Simulation summary

With DFT-r2SCAN, we obtain for an O atom (bonded to 3 In and 1 Zn; 3.03 Å from the defect) at interstitial H (charge -1; as H on metal; nearest metals Zn at 1.7 Å, In at 1.8 Å, Ga at 2.5 Å, Zn at 3.3 Å and Zn at 3.3 Å) in amorphous InGaZnO4 (cooled at 270 K/ps) (remark: not checked against measurements; a learned potential made the glass; usually not the lowest form at this charge; without the cell's charged background, about 0.2 eV higher per unit of positive charge; with the core hole its sign may differ) an O 1s BE shift (initial state only) vs. mean O BE of the defect-free film of 0.00 eV and a ΔE_B(O 1s, initial state) with respect to the same site in the defect-free cell of -0.01 eV.